First-principles data

Calculations on YBiO4 (P2/c) with r2SCAN+D3(BJ) yield an electron effective mass m* of 0.39 m_0.

With r2SCAN+D3(BJ), we obtain for monoclinic Mg2Ga2S5 (C2/m) an electron effective mass m* of 0.24 m_0.

With HLE17, we obtain for rhombohedral Ca2MgV2O8 (R-3m) an electron effective mass m* of 3.06 m_0.

With PBEsol, we obtain for rhombohedral LiAgPbMnCl6 (R3) an electron effective mass m* of 1.81 m_0.

Calculations on tetragonal Cs2GeCl5Br (I4mm) with HISS yield an electron effective mass m* of 0.65 m_0.

With PBEsol+D3(BJ), we obtain for trigonal Ba3AsPS8 (P3m1) an electron effective mass m* of 0.29 m_0.

Calculations on rhombohedral K2MnGeF6 (R-3) with r2SCAN yield an electron effective mass m* of 0.97 m_0.

With r2SCAN+D3(BJ), we obtain for a 2D sheet of triclinic NbSeSI2 (P-1) (1-layer slab) an electron effective mass m* of 0.95 m_0.